First-principles data

r²SCAN+rVV10 shifted to the HSE06 gap gives PaSeSBr [P3m1] a long-wavelength index of refraction of 2.79, an electronic part of the relative permittivity (ε_el) of 7.77, a real refractive index (589 nm) of 3.61, an optical birefringence (λ → ∞) of 0.280, an optical birefringence at 589 nm of 0.625 and a photon energy at which the direct absorption coefficient reaches 1 μm⁻¹ of 2.19 eV.
r²SCAN shifted to the HSE06 gap gives Cu2Sc2Ge4O13 [P21/m] a long-wavelength index of refraction of 1.78, an electronic part of the relative permittivity (ε_el) of 3.16, a real refractive index (589 nm) of 1.80, an optical birefringence (λ → ∞) of 0.077, an optical birefringence at 589 nm of 0.086 and an Abbe no. of 44.
r²SCAN+rVV10 shifted to the HSE06 gap gives BaSn3S4 [Cmcm] a long-wavelength index of refraction of 3.05, an electronic part of the relative permittivity (ε_el) of 9.29, a real refractive index (589 nm) of 3.43, an optical birefringence (λ → ∞) of 0.634, an optical birefringence at 589 nm of 0.498 and a photon energy at which the direct absorption coefficient reaches 1 μm⁻¹ of 1.14 eV.
r²SCAN+U shifted to the HSE06 gap predicts that LiPb2NiO6 [P1] has a long-wavelength index of refraction of 2.52, an electronic part of the relative permittivity (ε_el) of 6.35, a real refractive index (589 nm) of 2.75, an optical birefringence (λ → ∞) of 0.233, an optical birefringence at 589 nm of 0.575 and a photon energy at which the direct absorption coefficient reaches 1 μm⁻¹ of 1.73 eV.
r²SCAN+rVV10 shifted to the HSE06 gap gives C12H17NO3 [P-1] a long-wavelength index of refraction of 1.62, an electronic part of the relative permittivity (ε_el) of 2.64, a real refractive index (589 nm) of 1.64, an optical birefringence (λ → ∞) of 0.110, an optical birefringence at 589 nm of 0.117 and an Abbe no. of 65.
r²SCAN+U shifted to the HSE06 gap predicts that Cd(VO)2(PO4)2 [Fdd2] has a long-wavelength index of refraction of 1.95, an electronic part of the relative permittivity (ε_el) of 3.80, a real refractive index (589 nm) of 2.00, an optical birefringence (λ → ∞) of 0.176, an optical birefringence at 589 nm of 0.196 and an Abbe no. of 28.
r²SCAN+rVV10 shifted to the HSE06 gap gives CsLi2ICl2 [P21/m] a long-wavelength index of refraction of 1.69, an electronic part of the relative permittivity (ε_el) of 2.84, a real refractive index (589 nm) of 1.71, an optical birefringence (λ → ∞) of 0.005, an optical birefringence at 589 nm of 0.005 and an Abbe no. of 38.
r²SCAN shifted to the HSE06 gap predicts that TbCmV2O8 [I-4m2] has a long-wavelength index of refraction of 2.04, an electronic part of the relative permittivity (ε_el) of 4.14, a real refractive index (589 nm) of 2.09, an optical birefringence (λ → ∞) of 0.151, an optical birefringence at 589 nm of 0.162 and an Abbe no. of 29.
r²SCAN shifted to the HSE06 gap gives Cs2BaNpF8 [I-4m2] a long-wavelength index of refraction of 1.51, an electronic part of the relative permittivity (ε_el) of 2.29, a real refractive index (589 nm) of 1.52, an optical birefringence (λ → ∞) of 0.001, an optical birefringence at 589 nm of 0.001 and an Abbe no. of 82.
r²SCAN+rVV10 shifted to the HSE06 gap predicts that BaSrMgP2 [Cmc21] has a long-wavelength index of refraction of 2.71, an electronic part of the relative permittivity (ε_el) of 7.36, a real refractive index (589 nm) of 3.20, an optical birefringence (λ → ∞) of 0.061, an optical birefringence at 589 nm of 0.129 and a photon energy at which the direct absorption coefficient reaches 1 μm⁻¹ of 2.07 eV.
r²SCAN shifted to the HSE06 gap gives Rb2PdF6 [P63mc] a long-wavelength index of refraction of 1.61, an electronic part of the relative permittivity (ε_el) of 2.59, a real refractive index (589 nm) of 1.63, an optical birefringence (λ → ∞) of 0.012, an optical birefringence at 589 nm of 0.012 and an Abbe no. of 36.
r²SCAN shifted to the HSE06 gap gives NaRaBO3 [C2/m] a long-wavelength index of refraction of 1.72, an electronic part of the relative permittivity (ε_el) of 2.97, a real refractive index (589 nm) of 1.74, an optical birefringence (λ → ∞) of 0.030, an optical birefringence at 589 nm of 0.031 and an Abbe no. of 58.